Compound; Space group; Case; Theory; Remark; Result
CsRb4Ca2As3; I4/mmm; -; GGA-PBE; doubtful; "C44 8.70 GPa; ν (Hill average) 0.249; aggregate compressional wave velocity V_P 3.091 km s⁻¹; polycrystalline transverse sound velocity 1.787 km s⁻¹; θ_D^el 175.8 K"
tungsten diselenide; P63/mmc, hexagonal; neutral V_Se, 24-atom supercell at -4.5% equibiaxial strain parallel to (0001), Se-rich growth conditions; PET-OMat-S+D3(BJ) (machine-learned potential); -; formation energy E_f 2.8 eV
antimony selenide; -; Ge_Sb (6-fold site) in a sheet, 4.17% Ge doping; PW91; -; CBM depth below vacuum 5.0 eV
GaAl2N3; Pm; Ti substituting for Ga (site 1 of 2), 1 in 4; GGA-PBE; -; "length of lattice vector a 5.465 Å; lattice parameter b 3.156 Å; c lattice constant 7.735 Å; average of the 4 shortest interatomic distances from the doping site 1.981 Å; relative change in mean atomic volume 0.933 %"
ordered CsMg0.5Cd0.5Br3; P-3m1, trigonal; -; LDA+SOC; -; average electron effective mass 0.38 m_e
ordered InP0.5Sb0.5; P3m1, trigonal; (11-20) face, thickness t = 6.6 Å; GGA-PBE; doubtful: it includes the strain energy of another functional's geometry; surface energy 0.4 J/m^2
YLuPCl; R3m, rhombohedral; -; GGA-PBEsol; -; E_f -1.6 eV atom⁻¹
yttrium fluoride; P-3m1, trigonal; (10-10) face, thickness t = 10.2 Å; PBE0@PBE; -; calculated direct band gap 9.997 eV